Calculated properties

formula & symmetry & system & functional & remark & average outward displacement of the defect's nearest neighbors [angstrom] & maximum atomic displacement in the host lattice [angstrom] \\
\hline
RhIr$_{3}$Si$_{4}$ & Pm, No. 6 & neutral vacant Si site (site 3 of 4), 32-atom cell & DFT (r2SCAN) & - & 0.026 & 0.165 \\
Al$_{6}$Ni$_{3}$Pt$_{2}$Ir & P4mm, No. 99 & neutral vacant Ni site (next to 8 Al, 1 Ir and 5 Ni), 48-atom cell & DFT (r2SCAN) & - & -0.033 & 0.208 \\
ordered Si$_{0.5}$Ge$_{0.125}$Sn$_{0.375}$ & Cmm2, No. 35 & neutral vacant Si site (next to 1 Ge, 2 Si and 1 Sn), 32-atom cell & DFT (r2SCAN) & - & -0.453 & 2.042 \\
Nb4WGe3 & C2/c & neutral Ge vacancy (next to 2 Ge and 8 Nb), 32-atom cell & DFT (r2SCAN) & - & -0.059 & 0.158 \\
Pb6SSeTe4 & P1 & neutral Pb-on-Te antisite (site 4 of 4), 36-atom cell & DFT (PBEsol) & - & -0.017 & 0.064 \\
PbCuK$_{2}$N$_{6}$O$_{12}$ & Fmmm, No. 69 & neutral vacant N site, 44-atom cell & DFT (PBEsol) & - & -0.626 & 1.163 \\
Li2YBiTe4 & P2/m & neutral Y vacancy, 32-atom cell & DFT (r2SCAN) & - & 0.062 & 0.151 \\
Pd$_{3}$RhGe$_{4}$ & Pm, No. 6 & neutral vacant Rh site, 32-atom cell & DFT (r2SCAN) & - & -0.062 & 0.124 \\
Al$_{4}$CuMn$_{3}$ & P4/mmm, No. 123 & neutral vacant Mn site (site 2 of 2), 32-atom cell & DFT (r2SCAN) & - & -0.021 & 0.047 \\
SnNiRhHf & F$\bar{4}$3m, No. 216 & neutral Ni-on-Sn antisite defect, 32-atom cell & DFT (r2SCAN) & - & -0.022 & 0.096 \\
BiInSc$_{4}$N$_{2}$ & P$\bar{6}$m2, No. 187 & neutral vacant In site, 32-atom cell & DFT (r2SCAN) & - & 0.001 & 0.056 \\
GaIn$_{7}$PAs$_{7}$ & P1, No. 1 & neutral vacant In site (site 2 of 7), 32-atom cell & DFT (r2SCAN) & - & -0.267 & 0.314 \\
GaIr$_{4}$Y$_{2}$Ge$_{3}$ & P$\bar{4}$m2, No. 115 & neutral Ga-on-Ir antisite defect (site 2 of 3), 30-atom cell & DFT (r2SCAN) & - & 0.074 & 0.093 \\
MoW$_{4}$Ta & P2$_{1}$/m, No. 11 & neutral W-on-Mo antisite defect, 24-atom cell & DFT (r2SCAN) & - & 0.004 & 0.008 \\
Sn$_{2}$Ca$_{6}$NF & Fm$\bar{3}$m, No. 225 & neutral vacant Ca site, 30-atom cell & DFT (r2SCAN) & - & 0.194 & 0.196 \\
IrRuY$_{4}$ & C2/c, No. 15 & neutral vacant Ru site, 24-atom cell & DFT (r2SCAN) & - & 0.059 & 0.329 \\
SnGe6Si & Amm2 & neutral Ge vacancy (site 1 of 4), 32-atom cell & DFT (r2SCAN) & - & -0.333 & 0.856 \\
Cd$_{2}$Mg$_{2}$S$_{3}$Te & Cmmm, No. 65 & neutral Cd-on-Mg antisite defect, 32-atom cell & DFT (r2SCAN) & - & 0.055 & 0.071 \\
Co$_{4}$Rh$_{2}$MoW & Amm2, No. 38 & neutral Rh-on-W antisite defect, 32-atom cell & DFT (r2SCAN) & - & 0.001 & 0.022 \\
Si$_{8}$C$_{7}$Ge & F$\bar{4}$3m, No. 216 & neutral vacant C site (site 2 of 2), 64-atom cell & DFT (r2SCAN) & - & 0.125 & 0.125 \\
GaIn$_{6}$N$_{2}$As$_{5}$ & R3m, No. 160 & neutral vacant As site (site 2 of 5), 42-atom cell & DFT (r2SCAN) & - & -0.196 & 0.428 \\
AuSrF$_{4}$ & I4/mcm, No. 140 & neutral Au-on-Sr antisite defect, 24-atom cell & DFT (r2SCAN) & - & 0.042 & 0.065 \\
MgRh2Zn & P4/mmm & neutral Rh-on-Mg antisite, 32-atom cell & DFT (r2SCAN) & - & -0.029 & 0.029 \\
AuPd$_{3}$Ca$_{2}$As$_{4}$ & P$\bar{4}$m2, No. 115 & neutral vacant As site (site 2 of 3), 40-atom cell & DFT (r2SCAN) & - & -0.026 & 0.127 \\
In$_{5}$MgSe$_{8}$ & I$\bar{4}$m2, No. 119 & neutral vacant In site (6-fold site), 28-atom cell & DFT (r2SCAN) & - & -0.043 & 0.247 \\
scandium(III) telluride & Immm, No. 71 & neutral vacant Sc site, 45-atom cell & DFT (PBEsol) & - & -0.075 & 0.212 \\
Co$_{8}$Rh & I4/mmm, No. 139 & neutral vacant Co site (next to 10 Co and 2 Rh), 27-atom cell & DFT (PBEsol) & - & 0.001 & 0.150 \\
TaNb7N4 & P3m1 & neutral Nb-on-Ta antisite, 48-atom cell & DFT (r2SCAN) & - & 0.036 & 0.037 \\
BiCrF6 & R-3 & neutral Bi vacancy, 32-atom cell & DFT (PBEsol) & - & 0.168 & 0.176 \\
W3VS6Se2 & Imm2 & neutral S-on-Se antisite, 24-atom cell & r2SCAN+D3(BJ) & - & -0.021 & 0.024 \\
CrRb$_{2}$H$_{5}$ & P4/mmm, No. 123 & neutral vacant Rb site, 32-atom cell & DFT (r2SCAN) & not the ground state & 0.159 & 0.305 \\
Fe$_{5}$Hf & F$\bar{4}$3m, No. 216 & neutral vacant Hf site, 24-atom cell & DFT (r2SCAN) & - & 0.004 & 0.078 \\